First-principles data

tetragonal LaOsN [P4$_{2}$/mmc] was studied in DFT (r2SCAN), where its mean atomic volume equals 18.3 Å³/atom.
Be₂PtRu [Fm3̄m, #225] was studied in time-dependent r2SCAN, where its main peak position of the TDDFT energy-loss function equals 26.0 eV.
Within isotropic Eliashberg theory in PBEsol, cubic RhPb$_{2}$ [Fm$\bar{3}$m] is found to have an isotropic Eliashberg T$_{c}$ of 0.6 K. In the lab, RhPb2 (C16, I4/mcm) shows a superconducting temperature of 2.66 K.
Within DFT (r2SCAN), rhombohedral PbHgF$_{6}$ [R$\bar{3}$] (remark: without LO-TO splitting) is found to have a highest phonon wavenumber at q = 0 (without LO–TO splitting) of 519 cm^-1.
orthorhombic AgGaTeSe [Pna2$_{1}$] was studied in DD-RSH-CAM with spin-orbit coupling, where its calculated band-gap energy equals 1.61 eV.
Within phonons alone in PBEsol, at 300 K, Sc2PI2 [P-3m1] is found to have an electron mean free path at 300 K of 10.8 nm.
Within DFT (r2SCAN), hexagonal YTl$_{2}$ [P6/mmm] is found to have a mean atomic volume of 27.0 Å³/atom.
Within DFT (r2SCAN), orthorhombic SnBrF [Cmce] is found to have an optical permittivity ε$_{opt}$ of 4.72.
Within r2SCAN+rVV10, monoclinic Li$_{13}$(PNO$_{3}$)(PO$_{4}$)$_{3}$ [Pm] is found to have a formation energy from the elements of -2.44 eV per atom.
Y2Mo3Sn4 [P21/c] was studied in DFT (r2SCAN), where its magnetic moment per atom equals 0.00 μB per atom.
Within PBEsol with the coupling to phonons, orthorhombic ScGeH [Cmcm] is found to have an electronic specific heat coefficient γ of 2.48 mJ/(mol K²).
Within r2SCAN+rVV10, tetragonal Be$_{8}$P$_{2}$Se$_{5}$ [P4$_{2}$/nmc] is found to have a mean atomic volume of 15.7 Å³/atom.